Simulation summary

Formula  Space group  System  Method  Average cell edge a reduced to the host unit cell [Å]
Cu  Fm-3m  ordered alloy with Be on 1 of 16 Cu sites, neutral Cu15Be cell of symmetry Im-3m  RPBE  3.651